| compound | space group | case | functional | remark | result |
|---|---|---|---|---|---|
| ordered In0.6Al0.4P0.8Sb0.2 | #160 | - | DFT-HSE06 | - | computed band gap Eg 1.08 eV |
| CuPt2(001) surface | #63 | 3.9 Å film | rMS-RPBEl | - | work function Φ 5.31 eV |
| Co3NiSi2 | Pmn21 | - | DFT-PBEsol | - | electronic density of states near the Fermi level (within about 0.4 eV) 0.815 states/eV per atom; spin polarization around the Fermi energy -17.09 %; maximum atom-resolved spin moment 0.516 μ_B |
| wurtzite ZnO | - | point defect Se(O), 1 in 24 | DFT-r2SCAN | - | energy of substitution 2.78 eV |
| RuPdCaGe2 | #119 | neutral point defect V(Ca), 25-atom cell | DFT-PBEsol | - | electronic density of states near the Fermi level (within about 0.4 eV) 0.431 states/eV per atom |
| Zr3Se4Te2 | - | 2D slab | HISS | - | computed largest spacing between adjacent energy levels near the Fermi level 0.879 eV; computed occupied-unoccupied gap 0.879 eV |
| SnInYBr6 | #149 | - | PET-OMAD-S (machine-learned potential) | - | lowest q = 0 optical phonon frequency ν_opt (minus sign if imaginary) 11.16 cm^-1 |
| TaNiGa | I4mm | - | DFT-r2SCAN | - | formation enthalpy -0.30 eV/atom |
| MgGeP2 | #122 | point defect Be(Mg), 1 in 10 | DFT-r2SCAN | - | energy of substitution 0.85 eV |
| VTaCu6Te8 | #115 | neutral point defect Ta(Te) (next to 3 Cu and 1 Ta), 32-atom cell | vdW-DF-C09 | - | total magnetization of the cell 1 μ_B; maximum atom-resolved spin moment 0.618 μ_B |
| VNbO4 | C2/m | (110) surface, 7.3 Å film | DFT-HSE06 | - | magnetization M 0.33 μB/atom |
| VCaGe3(11-20) surface | #194 | 6.1 Å film | SevenNet-0 (machine-learned potential) | - | surface energy per unit area 0.97 J/m2 |
| K3NiO2 | P41212 | Ag substituting for Ni, 1 in 4 | DFT-HSE06 | - | computed largest spacing between adjacent energy levels near the Fermi level 2.517 eV; computed occupied-unoccupied gap 2.517 eV; maximum atom-resolved spin moment 0.944 μ_B |
| IrRhSrGe2 | #119 | - | HSEsol | - | electronic density of states near the Fermi level (within about 0.4 eV) 0.224 states/eV per atom |
| Ni3Pt2Fe3Mn2 | #99 | - | MACE-MPA-0 (machine-learned potential) | not the ground state | formation enthalpy -0.13 eV/atom |
| Rh2LaP2 | #154 | neutral point defect V(La), 30-atom cell | DFT-HSE06 | - | electronic density of states near the Fermi level (within about 0.4 eV) 0.375 states/eV per atom |
| BaSr3CaZn | I4/mmm | - | DFT (LDA) | - | average volume per atom 38.5 Å³/atom |
| Ni | Fm-3m | (110) surface, 7.3 Å film | DFT-PBEsol | - | mean nearest-neighbor separation 2.363 angstrom; slab thickness between the outermost nuclei 5.925 angstrom; smallest interatomic separation 2.350 angstrom |
| ordered Cd0.4Zn0.6S | #8 | point defect Hg(Cd) (site 2 of 2), 1 in 6 | PBE0-1/3 | - | computed largest spacing between adjacent energy levels near the Fermi level 3.779 eV; computed occupied-unoccupied gap 3.779 eV |
| Cr2Tl4F2I5Cl | #12 | - | DFT-r2SCAN | - | average volume per atom 30.4 Å³/atom |
| CaGe2O5 | Pbam | In substituting for Ge (6-fold site), 1 in 8 | PBEsol+D3(BJ) | - | total magnetization of the cell 1 μ_B; maximum atom-resolved spin moment 0.131 μ_B |
| Ir5RhAl6 | Cmmm | (010) surface, 19.0 Å film | BLYP | - | work function Φ 4.47 eV |
| ordered Cd0.5Hg0.5Se0.5Te0.5 | #115 | point defect I(Te) (next to 4 Hg), 1 in 8 | DFT-PBEsol | - | energy of substitution -0.04 eV |
| GeS2 | Fdd2 | (010) surface, 15.0 Å film | HISS | - | electron affinity χ 4.17 eV |
| K2CeCuAgS4 | Cm | - | DFT-r2SCAN | - | average volume per atom 23.7 Å³/atom |
| NiCo4Fe | #156 | - | DFT-HSE06 | - | computed band gap Eg 0.00 eV |
| ZnBe3O4(100) surface | #121 | 10.0 Å film | DFT-HSE06 | - | computed min. direct gap 1.989 eV |
| CuNaRbP | #11 | - | DFT-PBEsol | - | bulk modulus 19 GPa |
| ZrAgAl | P63/mmc | (11-20) surface, 6.8 Å film | DFT-HSE06 | - | work function Φ 4.44 eV |
| AgAuYCa | #216 | point defect Cd(Au), 1 in 8 | DFT-r2SCAN | - | lattice constant a 7.233 angstrom; average of the 8 shortest interatomic distances from the doping site 3.206 angstrom; volumetric strain based on volume per atom 1.093 % |
| SnInMg2Sr(100) surface | #107 | 4.7 Å film | r2SCAN+SOC | - | electronic density of states near the Fermi level (within about 0.2 eV) 0.495 states/eV per atom |
| Pb3Zr5Te | #193 | point defect Hf(Zr) (8-fold site), 1 in 20 | PET-MAD-S 1.6 (machine-learned potential) | - | energy of substitution 0.44 eV |